Crystal, Case, Functional, Remark, Result
SiO2 on Si(110), Si atom (bonded to 4 Si at 2.37 to 2.54 Å; 1.4 Å from the defect's centre; 0.3 Å into the Si from the interface) at an O vacancy (charge 0; 0.9 Å into the amorphous SiO2 from the interface) in a stack, r²SCAN ΔSCF on HSE06 geometries, atoms' shifts narrowly missed their lab check; one small model of the interface; the frozen core made Si's shifts 12% too large in test molecules, Si 2p binding energy shift with respect to the same atom without the defect -0.63 eV
SiO2 on 4H-SiC(11-20), Si atom (bonded to 4 C at 1.87 to 1.93 Å; 3.0 Å from the defect's centre; 3.8 Å into the 4H-SiC from the interface) at a Si vacancy (charge +1; spin moment 1 μB; 2.2 Å into the 4H-SiC from the interface) in a stack, PBEsol ΔSCF on HSE06 geometries, atoms' shifts narrowly missed their lab check; one small model of the interface; the mean of any spin-split line; includes a wider rearrangement of the stack; atoms move off their sites; the frozen core made Si's shifts 12% too large in test molecules, ΔBE(Si 2p) vs. the interior average of defect-free 4H-SiC 0.43 eV
4H-SiC, "B–Sc defect pair (B_C–Sc_Si), 4H polytype, charge 0, on the C site with 4 Si at 1.88 to 1.90 Å and the Si site with 4 C at 1.88 to 1.89 Å, atom: Si with 3 C at 1.86 to 1.91 Å and 1 B at 1.91 Å, 1.9 Å from the defect", PBEsol ΔSCF on r²SCAN geometries, such values missed their lab check; the frozen core may make Si's shifts 10 to 20% too large, Si 2p XPS chemical shift vs. the equivalent site in the defect-free crystal -0.29 eV; Si 2p core-level binding energy shift relative to the average over Si sites in the perfect crystal -0.31 eV
SiO2/Si3N4, Si atom (bonded to 4 N at 1.69 to 1.94 Å; 2.7 Å from the defect's centre; 6.4 Å into the amorphous Si3N4 from the other interface) at an N vacancy (charge +1; 6.2 Å into the amorphous Si3N4 from the interface) in a stack, HSE06 ΔSCF, atoms' shifts narrowly missed their lab check; one small model of the interface; the frozen core made Si's shifts 12% too large in test molecules, Si 2p binding energy shift with respect to the same atom without the defect 0.85 eV
Si(001)–Si4O5N2 interface, Si atom (bonded to 3 O at 1.62 to 1.68 Å and 1 N at 1.75 Å; 4.4 Å from the defect's centre; 2.8 Å into the amorphous Si4O5N2 from the other interface) at interstitial H (charge +1; 4.9 Å into the amorphous Si4O5N2 from the interface) in a stack, r²SCAN ΔSCF on HSE06 geometries, atoms' shifts narrowly missed their lab check; one small model of the interface; the frozen core made Si's shifts 12% too large in test molecules, Si 2p binding energy shift with respect to the same atom without the defect 0.42 eV